Simulation summary

Formula & Space group & Functional & Density of states within about 0.4 eV of the Fermi level [states/eV per atom] \\
\hline
Ni$_6$Al$_7$In$_2$ & R3 & r2SCAN & 0.279 \\